Computed values

## baddeleyite-type HfO₂, Ni interstitial (Niᵢ), μ_tot(q = +3) = 1 μB, μ_tot(q = +2) = 0 μB
HISS results
remark: such values missed their lab check
E_em for electron capture at q = +3 (vertical, if radiative): 4.81 eV